Calculations on N_O with added H near the a-SiO2/a-InGaZnO4 interface (depth in a-InGaZnO4 = 3.0 Å, relative to interface 1) with TASK (remark: one site in one model; a metastable level in HSE06; the glass itself may hold the carrier; the passivant doesn't stay bonded at the defect; the same calculation in HSE06 missed its lab check) yield a trap energy ET − EV for the +1/0 transition, with respect to the a-InGaZnO4 valence band of 0.71 eV.